Calculated properties

bare C54-TiSi2(001) versus methylated amorphous SiO2 (a model of SiOCH), with 2.8 Si-CH3 and 1.4 OH per nm², initial uptake of tricarbonyl(2,3-dimethylbutadiene)ruthenium with no inhibitor, precursor pressure of 10 Pa by transition-state theory on r2SCAN+rVV10 (no better than guessing on published processes) (remark: this method missed its lab check on sticking probabilities; first steps on ideal surfaces, not a film's selectivity; one patch of a glass that a learned potential made; the limits are for a further step that takes 1 s or no time; the slab has a lower form; the slab may have a lower form; this approach missed its lab check on selectivity; uptake on SiOCH may be too low; uptake on TiSi2(001) may be too high) -> lower limit of log10 of the uptake rate on TiSi₂(001) over that on SiOCH at 250 °C 12.0, lower limit of log10 of the uptake rate on TiSi₂(001) over that on SiOCH at 350 °C 11.1, upper limit of log10 of the uptake rate on TiSi₂(001) over that on SiOCH at 250 °C 13.6, upper limit of log10 of the uptake rate on TiSi₂(001) over that on SiOCH at 350 °C 13.7